DFT results

Q: What does GGA-PBEsol give for theta-TaN (P-6m2) ((0001) plane strained biaxially by -3%, remaining dimensions unchanged)?
A: The density of states within about 0.2 eV of the Fermi level is 0.032 states/eV per atom, the energy relative to the unstrained cell is 59.27 meV/atom and the mean in-plane stress, positive in tension is -31.03 GPa.

Q: What does PBEsol+U give for KGdIr2S6 (P4/mmm)?
A: The density of states within about 0.2 eV of the Fermi level is 0.788 states/eV per atom and the spin polarisation near the Fermi level is -0.80 %.

Task: estimate the PW91 result for an ultrathin sheet of Ge2P2Te (biaxial strain ε∥ = -1.2%).
Answer: density of states within about 0.2 eV of the Fermi level 0.373 states/eV per atom, energy relative to the unstrained cell 3.325 meV/atom and mean in-plane stress, positive in tension -2.013 N/m

Task: estimate the r²SCAN result for HfZrNbN3 (P3m1) (+3% uniaxial strain parallel to [0001]).
Answer: density of states within about 0.2 eV of the Fermi level 0.332 states/eV per atom

Task: estimate the GGA-PBEsol result for B2 CoGa.
Answer: density of states within about 0.2 eV of the Fermi level 0.591 states/eV per atom

Q: What does GGA-PBEsol give for Cr2Te3 (R-3) (remark: doubtful)?
A: The density of states within about 0.2 eV of the Fermi level is 0.313 states/eV per atom and the spin polarisation near the Fermi level is 42.79 %.

Q: What does GGA-PBE give for CoNi2Si6 (P-3m1) (-0.75% (0001) biaxial strain)?
A: The density of states within about 0.2 eV of the Fermi level is 0.195 states/eV per atom, the energy relative to the unstrained cell is 1.642 meV/atom and the mean in-plane stress, positive in tension is -2.545 GPa.

Task: estimate the r²SCAN result for LaYPt4Si4 (Cmmm) (+1% strain along the [100] axis, no transverse cell relaxation).
Answer: density of states within about 0.2 eV of the Fermi level 0.335 states/eV per atom, energy relative to the unstrained cell 0.860 meV/atom and uniaxial stress, positive in tension 1.736 GPa

Task: estimate the r²SCAN result for VNbCN (P3m1).
Answer: density of states within about 0.2 eV of the Fermi level 0.508 states/eV per atom and mean Fermi velocity 3.629 10⁵ m/s

Q: What does TPSS give for ordered Ta0.5Nb0.5C (P4/mmm) (lattice parameters set to TaNbN2 values)?
A: The density of states within about 0.2 eV of the Fermi level is 0.316 states/eV per atom.

Task: estimate the PW91 result for Pb5C4Ge (R3m).
Answer: density of states within about 0.2 eV of the Fermi level 0.197 states/eV per atom

Q: What does GGA-PBEsol give for Pt3SSe5 (P3m1) (+1.5% (0001) biaxial strain)?
A: The density of states within about 0.2 eV of the Fermi level is 0.224 states/eV per atom.

Task: estimate the GGA-PBE result for Fe2Co2Ni (C2/m).
Answer: density of states within about 0.2 eV of the Fermi level 0.937 states/eV per atom, spin polarisation near the Fermi level -64.50 % and largest spin moment on one atom 2.599 μB

Task: estimate the r²SCAN result for ordered Nb0.75Ta0.25N (Pm-3m) (remark: doubtful).
Answer: density of states within about 0.2 eV of the Fermi level 0.413 states/eV per atom

Q: What does DFT-LDA give for orthorhombic RuB2 (-2.4% uniaxial strain parallel to [100])?
A: The density of states within about 0.2 eV of the Fermi level is 0.197 states/eV per atom.

Task: estimate the GGA-PBE result for Cu.
Answer: density of states within about 0.2 eV of the Fermi level 0.304 states/eV per atom and mean Fermi velocity 10.91 10⁵ m/s

Q: What does WC give for LaGa2 (P6/mmm)?
A: The density of states within about 0.2 eV of the Fermi level is 0.560 states/eV per atom and the mean Fermi velocity is 4.510 10⁵ m/s.

Q: What does DFT-LDA give for RuSi2 (Fm-3m)?
A: The density of states within about 0.2 eV of the Fermi level is 0.733 states/eV per atom and the mean Fermi velocity is 5.723 10⁵ m/s.

Task: estimate the LDA (VWN) result for RhCo3Pt (R3m) (+1.6% (0001) biaxial strain).
Answer: density of states within about 0.2 eV of the Fermi level 1.363 states/eV per atom, spin polarisation near the Fermi level -28.49 % and largest spin moment on one atom 1.768 μB

Task: estimate the DFT-LDA result for Ag2NiSn (Pm).
Answer: density of states within about 0.2 eV of the Fermi level 0.431 states/eV per atom

Task: estimate the WC result for HfTa2C3 (I4/mmm) (+1.6% strain along the [100] axis, no transverse cell relaxation).
Answer: density of states within about 0.2 eV of the Fermi level 0.288 states/eV per atom

Task: estimate the GGA-PBEsol result for Li2BC2 (I4/mmm).
Answer: density of states within about 0.2 eV of the Fermi level 0.260 states/eV per atom

Q: What does GGA-PBE give for Ba2HfNbO6 (P4/mmm)?
A: The density of states within about 0.2 eV of the Fermi level is 0.223 states/eV per atom.

Q: What does r²SCAN give for PdCd3 (Pm-3m)?
A: The density of states within about 0.2 eV of the Fermi level is 0.291 states/eV per atom and the mean Fermi velocity is 12.63 10⁵ m/s.